ε-Fe2N-type W2C by Ziman's formula (on r2SCAN's electron-phonon coupling, with PBEsol's spin-orbit correction) → rise of the phonon-limited resistivity with temperature at 300 K 0.377 % per K
ScHf6N8 (Fm-3m) by Ziman's formula (on r2SCAN's electron-phonon coupling, with PBEsol's spin-orbit correction) → rise of the phonon-limited resistivity with temperature at 300 K 0.448 % per K
La2SbO (P4/nmm, tetragonal) by Ziman's formula (on r2SCAN's electron-phonon coupling, with PBEsol's spin-orbit correction) → rise of the phonon-limited resistivity with temperature at 300 K 0.363 % per K
Sc4SbS2 (C2/m, monoclinic), spin-orbit: if heavy by Ziman's formula (on r2SCAN's electron-phonon coupling, with PBEsol's spin-orbit correction) → rise of the phonon-limited resistivity with temperature at 300 K 0.375 % per K
Sc4BiS2 (Cmcm) by Ziman's formula (on r2SCAN's electron-phonon coupling, with PBEsol's spin-orbit correction) → rise of the phonon-limited resistivity with temperature at 300 K 0.368 % per K
TlSc3O (Pm-3m, cubic) by Ziman's formula (on r2SCAN's electron-phonon coupling, with PBEsol's spin-orbit correction) → rise of the phonon-limited resistivity with temperature at 300 K 0.393 % per K